First-principles data

cyclo[CCCHCHCHCH]* → CCHCHCHCHC* on Ru(10-11) by harmonic transition-state theory on RPBE//rev-vdW-DF2 → log10(k_1/s⁻¹), forward step, T = 200 °C 0.2, log10(k_1/s⁻¹), forward step, T = 300 °C 2.6, log10(k_1/s⁻¹), forward step, T = 400 °C 4.2, base-10 logarithm of the reverse reaction rate constant in s⁻¹ at 300 °C -3.1
Cu(111) with adsorbed CCCHCCO by rev-vdW-DF2 → q_ads (Bader) -0.73 e, adsorbate-induced work function change, one adsorbate per 0.9 nm² -0.37 eV, largest harmonic frequency of the adsorbed species 3031 1/cm
bare Mo(110), C atom (in C12H11Mo; bonded to H, 2 C and Mo, and to Mo of the surface; C-C 1.43 to 1.47 Å, C-Mo 2.47 Å, C-surface Mo 2.70 Å) of reacted Mo(C6H6)2 (split into C12H11Mo (on Mo) and H (on Mo)), coverage 0.89 per nm² by PBEsol ΔSCF on r²SCAN+rVV10 geometries (remark: not checked against measurements; other products may be lower) → core-level C 1s binding-energy shift (relative to C bonded to H, 2 C and Mo in gaseous Mo(C6H6)2, after adding the adsorbate-free surface's work function) -0.96 eV
InGaZnO4 (R3m) with Zr on 25% of the Zn sites (3.1×10²¹ cm⁻³), crystal with Ga and Zn in separate layers, periodic array of neutral dopants, at the undoped r2SCAN lattice, no spin-orbit coupling by r2SCAN meta-GGA (remark: not checked against measurements; the valence band edge is ill-defined) → mean energy of the second-lowest Zr d level in the conduction band (above the valence band edge) 4.83 eV, bottom of the second-lowest Zr d level in the conduction band (above the valence band edge) 4.58 eV, top of the second-lowest Zr d level in the conduction band (above the valence band edge) 5.05 eV, filling of the second-lowest Zr d level in the conduction band 0.0 %, share on Zr of the second-lowest Zr d level in the conduction band 62 %
amorphous InZnO_x (In/Zn = 1/3), O atom (bonded to 1 In and 3 Zn at 1.97 to 2.26 Å), undefected host, quenched structure no. 1 by HSE06 on r²SCAN geometries (remark: such values missed their lab check; a learned potential made the glass) → ¹⁷O quadrupolar coupling constant C_Q -3.41 MHz
isolated neutral Cr–Y atom pair, lowest-energy state found, ratio of the interatomic potential to the unscreened nuclear repulsion by scalar-relativistic r²SCAN (remark: not checked against measurements) → screening function at an interatomic distance of 1.2 Å 0.00371, screening function at an interatomic distance of 1.3 Å 0.00245, screening function at an interatomic distance of 1.4 Å 0.00158, screening function at an interatomic distance of 1.5 Å 0.000998, screening function at an interatomic distance of 1.6 Å 0.000579, screening function at an interatomic distance of 1.8 Å 0.000145
interstitial H near the interface of SiO2 on Si(111), 1.2 Å into the amorphous SiO2 from interface 2, bonded to 1 O at charge +1, bonded to 1 Si at charge -1 by HSE06 hybrid DFT (remark: one site in one model; this method missed its lab check) → +1/-1 trap level above the silicon valence band edge 0.73 eV, trap depth below the Si conduction band, +1/-1 transition 0.39 eV, (+1/-1) charge transition level above the VBM of amorphous SiO2 4.37 eV, separation between the amorphous SiO2 conduction-band edge and the +1/-1 trap level, E_C − E_t 3.11 eV
gaseous Rh(C5Me5)(cod)⁺, doublet, cation of: (1,5-cyclooctadiene)(pentamethylcyclopentadienyl)rhodium by ωB97X-D3(BJ) → center-to-ligand d_min(Rh–C) 2.165 Å, largest Rh–C separation between centre and ligand 2.231 Å, C5Me5-Rh-cod angle 167 degrees
MoO(NH3)Cl* rearrangement to MoO(HCl)(NH2)* over Mo/N-terminated β-Mo2N(001) by harmonic transition-state theory on r²SCAN+rVV10//rev-vdW-DF2 (remark: the same calculation in rev-vdW-DF2 missed its lab check on barriers; only an estimate, as no saddle converged) → log10(k_1/s⁻¹), forward step, T = 200 °C -14.1, log10(k_1/s⁻¹), forward step, T = 300 °C -9.1, log10(k_1/s⁻¹), forward step, T = 400 °C -5.5, base-10 logarithm of the reverse reaction rate constant in s⁻¹ at 300 °C 10.1
an interstitial O2 molecule in amorphous In-Ga-Zn oxide (In:Ga:Zn = 1:3:2), at a site beside a void where it rests at charge 0 as a triplet O2 molecule, with O bonded to no metal, and O bonded to no metal by HSE06 hybrid DFT (remark: a learned potential made the glass; not checked against measurements, and a related check on crystals missed; one site in one model) → effective correlation energy U -0.05 eV
Hf0.5Zr0.5O2 (polar orthorhombic Pca2₁) doped with La on 6.25% of the cation sublattice and charge-balanced by vacancies on 1.56% of O sites, (001) film, +1% biaxial strain, Hf15Zr15La2O63 SQS cell, single domain, axis 1 = long axis, axis 3 ∥ P (fluorite reference) by r2SCAN meta-GGA (remark: not checked against measurements) → effective piezoelectric coefficient d33,f of a clamped film along the film normal -5.02 pm/V
O in place of one Si atom in the top plane of the Si/Ti-terminated C54-TiSi2(131) surface, a < b < c setting, O relaxes off-site by rev-vdW-DF2 → height of O relative to the top atomic plane of the clean surface 0.88 Å, distance of O from the ideal lattice position 1.90 Å, O–Ti NN distance 1.85 Å, AIM atomic charge q_O -1.07 e, largest atomic displacement in the host lattice 0.23 Å
silicon in Fd-3m, no. 227, ordered alloy with selenium at a site fraction x = 1/16 on the silicon sublattice, electrically neutral F-43m cell of Si15Se, shear loading along [11-2] on (111), fully relaxed apart from the imposed shear by r2SCAN meta-GGA → length of the most stretched Si–Si bond at 36.8% shear strain 2.446 Å, length of the most stretched Si–Si bond at 37.6% shear strain 2.468 Å, length of the most stretched Si–Si bond at 38.5% shear strain 2.475 Å, length of the most stretched Si–Si bond at 39.4% shear strain 2.480 Å
amorphous InGaZnO4 quenched at 3 K/ps, O atom (bonded to 3 In and 1 Ga; 3.50 Å from the defect) at interstitial H (charge -1; as a hydroxyl; nearest metals Ga at 2.5 Å, Zn at 2.5 Å, In at 2.6 Å, In at 2.6 Å and Zn at 3.3 Å) by LAK on r²SCAN geometries (remark: such values missed their lab check; a learned potential made the glass; it may ionize in a larger cell; metals trap two of the electrons, and in HSE06 such forms are almost never as stable as charge +1) → ¹⁷O quadrupolar coupling constant C_Q -2.64 MHz
amorphous In-Ga-Zn oxide (In:Ga:Zn = 5:1:3), In atom (bonded to 5 O; 3.77 Å from the defect) at interstitial H (charge -1; as H on metal; nearest metals Zn at 1.7 Å, Ga at 1.7 Å, Zn at 2.8 Å, Zn at 2.9 Å and Ga at 3.1 Å) by r2SCAN meta-GGA (remark: not checked against measurements; a learned potential made the glass; usually not the lowest form at this charge; includes a lasting rearrangement of the glass; without the cell's charged background, about 0.2 eV higher per unit of positive charge; with the core hole its sign may differ) → In 1s binding energy shift without final-state effects, relative to the In average in the defect-free film 0.22 eV, initial-state ΔBE(In 1s) vs. the same atom without the defect -0.04 eV
(110)-oriented germanium with hydrogen surface termination outside the reaction site, band of the Ge-Si stretch of SiH2 bonded to C and Ge (one mode per cell) at the reacting site after the step SiH3CH3(g) → SiH2CH3* + H* (at two bonded surface atoms (bare Ge and bare Ge)), simulation cell of 1.4 nm² by r²SCAN+rVV10 (remark: not checked against measurements; this method's intensities are noisy on Si and Ge, and weak ones by twofold or more; the product may have lower forms) → absolute IR intensity A per cell (E-field perpendicular to the surface) 0.0 km/mol